{"compound": "Fe4CoNi7", "space_group": "P-1", "method": "r2SCAN meta-GGA", "Fe 3d orbital occupancy per atom": 6.7, "occupied Fe 3d band centre relative to EF [eV]": -3.30, "Co 3d orbital occupancy per atom": 7.7, "occupied Co 3d band centre relative to EF [eV]": -2.88, "Ni 3d orbital occupancy per atom": 8.8, "occupied Ni 3d band centre relative to EF [eV]": -2.38}